Calculated properties

[PET-MAD-S 1.6 (machine-learned potential)] Heusler GeLiPd2 (space group Fm-3m), uniaxial strain ∥ [001]: -3%: E_strain = -0.121 meV/atom, uniaxial stress σ (positive in tension) = -0.075 GPa
[r2SCAN meta-GGA] Ni2Ti3 (space group P-3m1) (remark: doubtful): ΔH_f = -0.18 eV per atom
[EAM (force field)] AgAlCu (space group P3m1): isotropic shear modulus μ (Hill approximation) = 37.22 GPa, Hill Young's modulus E_H = 101.2 GPa, elastic stiffness constant C11 = 180.6 GPa, elastic stiffness constant C12 = 95.31 GPa, elastic stiffness constant C13 = 84.28 GPa, elastic stiffness constant C33 = 192.5 GPa
[DFT-LDA] KScTe2 (space group R-3m): bulk modulus K = 37 GPa